DFT results

[r2SCAN+rVV10] AgAlAs2In2Te2 (P-4m2, #115): net spin moment = 0.0 μ_B/atom
[HSE06] Bi2O5Ti (Cmc2_1, #36): net spin moment = 0.0 μ_B/atom
[HSE06] Cu3Nb2O8 (P-1, #2): net spin moment = 0.0 μ_B/atom
[r2SCAN+rVV10] Bi2GeO5 (Cmc2_1, #36): net spin moment = 0.0 μ_B/atom
[r2SCAN+rVV10] As3LiSn2 (Cc, #9): net spin moment = 0.0 μ_B/atom
[r2SCAN] Ru3Si4Zr2 (C2/c, #15): net spin moment = 0.0 μ_B/atom
[r2SCAN+rVV10] Ag2AlInSe2Te2 (C2, #5): net spin moment = 0.0 μ_B/atom
[r2SCAN] AlNaO8Ti3 (Cm, #8): net spin moment = 0.0 μ_B/atom
[r2SCAN] Cd2Li2O3 (C2/m, #12): net spin moment = 0.0 μ_B/atom
[HSEsol] Ba15NaSn8Te24 (P1, #1): net spin moment = 0.0 μ_B/atom
[r2SCAN] Mg9Sn5 (P6_3/m, #176): net spin moment = 0.0 μ_B/atom
[r2SCAN+U] Ba16PrSc7Mo8O48 (Fmmm) (remark: 4f moments left out; the magnetic order is undecided): net spin moment = 0.1 μ_B/atom
[r2SCAN] Ba2Ag5Al5 (Cmmm): net spin moment = 0.0 μ_B/atom
[r2SCAN] GeRh5V2 (P4/mmm, #123): net spin moment = 0.0 μ_B/atom
[HSEsol] Cs8Sm7ScGe8Se32 (P1) (remark: 4f moments left out): net spin moment = 0.0 μ_B/atom
[HSE06+D3] TlAuBr3 (Cmc21): net spin moment = 0.0 μ_B/atom
[r2SCAN] Co3Ru4 (R-3m, #166): net spin moment = 1.7 μ_B/atom
[r2SCAN] LiMnHfSe4 (Imma): net spin moment = 0.0 μ_B/atom
[r2SCAN] perovskite CrO3Sc: net spin moment = 0.0 μ_B/atom
[r2SCAN] Co2SiZn (Fm-3m, #225): net spin moment = 0.0 μ_B/atom
[r2SCAN] Pt5In (Cmmm): net spin moment = 0.0 μ_B/atom
[optB86b-vdW] Al2Mg2S2Se3 (P-3m1, #164): net spin moment = 0.0 μ_B/atom
[r2SCAN] Pt7Ti (Fm-3m, #225): net spin moment = 0.0 μ_B/atom
[r2SCANh] Ag8Al7SbO16 (P1): net spin moment = 0.0 μ_B/atom